Calculated properties

- gaseous SiF2(OMe)⁻, singlet, anion of: difluoro(methoxo)silicon: ωB97X-D3(BJ) silicon–fluorine distance (centre to ligand) 1.691 Å, r(Si-O) 1.718 Å, F-Si-F bond angle 95 deg, θ(F–Si–O) 98 deg
- third transition state in the aqueous cleavage of the Si-F bond of Si(OSiH3)3-F (a cluster model of fluorinated SiO2) by water (helped by F⁻), 3 further explicit waters, etchant at 1 mol/L, associative path; at this point: Si-F breaks: B3LYP-D4/C-PCM d(Si–F) for the bond to the leaving group 2.220 Å, imaginary-mode frequency νi (magnitude) 131 cm⁻¹
- gaseous SiF2Cl2, name: dichlorodifluorosilane: ωB97X-D3(BJ) silicon–fluorine distance (centre to ligand) 1.575 Å, silicon–chlorine distance (centre to ligand) 2.006 Å, Cl-Si-Cl bond angle 112 deg, θ(Cl–Si–F) 109 deg, F-Si-F bond angle 108 deg
- formation of SiF3 and CH3F from SiF4 and CH3 via gas-phase abstraction: ωB97X-D3(BJ) R_Si–F (reacting bond in reactant 1) 1.57 Å, Mayer bond order of the reacting Si-F bond in the first reactant 1.20, atomic charge of Si in the first reactant from Hirshfeld population analysis 0.69 e
- gas-phase reaction RuO4 + SiF(OSiH3)3 → RuO3(OSi(OSiH3)3)F, second reactant: a molecular model of a fluoride; surface modeled: silica: ωB97X-D3(BJ) (remark: a species has a lower, rearranged form) Si···F distance for the cleaved bond in the product 4.98 Å, Mayer bond index for the cleaved Si-F bond in the product 0.00, r_Ru–F (new bond, product geometry) 1.91 Å, Ru-F Mayer BO (bond formed, product) 0.83, r_Si–O (new bond, product geometry) 1.65 Å, Si-O Mayer BO (bond formed, product) 1.04
- the reactant complex of the gas-phase ligand exchange IrF6 + SiH2Cl2 → IrClF5 + SiH2ClF, quartet: ωB97X-D3(BJ) Si-F bond distance (bond that forms during the reaction) 1.71 Å, MBO(Si–F) for the bond formed during the reaction 0.73
- post-reactive complex for RuF5 + SiH2Cl2 → RuHF4 + SiHCl2F (ligand exchange, gas phase), quartet: ωB97X-D3(BJ) Si-F bond distance (bond that forms during the reaction) 1.58 Å, MBO(Si–F) for the bond formed during the reaction 1.17
- gaseous SiF2Br, name: bromodifluorosilyl radical: ωB97X-D3(BJ) silicon–fluorine distance (centre to ligand) 1.591 Å, r(Si-Br) 2.201 Å, θ(Br–Si–F) 109 deg, F-Si-F bond angle 107 deg
- gaseous SiF3(OMe): PBE0-D3(BJ) d_Si-F (central atom-ligand bond) 1.573 Å, d_Si-O (central atom-ligand bond) 1.596 Å, IAO atomic charge at the Si centre 2.08 e, Bader charge of the central Si atom 3.33 e
- gaseous SiF4(OMe2): PBE0-D3(BJ) d_Si-F (central atom-ligand bond) 1.564 Å, d_Si-O (central atom-ligand bond) 2.695 Å, IAO atomic charge at the Si centre 2.13 e, Bader charge of the central Si atom 3.35 e
- gaseous SiF3(NCO): PBE0-D3(BJ) d_Si-F (central atom-ligand bond) 1.564 Å, d_Si-N (central atom-ligand bond) 1.665 Å, IAO atomic charge at the Si centre 2.05 e, Bader charge of the central Si atom 3.32 e